DFT results

Calculations on the Σ33 (118)[1-10] symmetric tilt grain boundary in bcc Mo with DFT (r2SCAN) (remark: this method missed its lab check) yield a GBE of 1.986 J/m² and an area-normalised excess volume of 0.12 Å.
Calculations on the fcc Al Σ17 [1-10](334) symmetric tilt GB with DFT (PBEsol) (remark: the same calculation in r2SCAN missed its lab check) yield a grain boundary formation energy of 0.430 J/m².